Q: What does DFT-r2SCAN give for an O atom (bonded to 3 In; 3.28 Å from the defect) at an O vacancy holding one H (charge -1; as H on metal; the missing O was bonded to 2 In and 1 Ga; nearest metals Ga at 1.7 Å, In at 2.6 Å, Ga at 3.2 Å, Zn at 3.3 Å and In at 3.5 Å) in InGaZnO4 (amorphous, low density, 4.75 g/cm³) (remark: such values missed their lab check; a learned potential made the glass; it may ionize in a larger cell; metals trap two of the electrons, and in HSE06 such forms are almost never as stable as charge +1)?
A: The C_Q(¹⁷O) is 4.07 MHz and the quadrupole asymmetry parameter η is 0.70.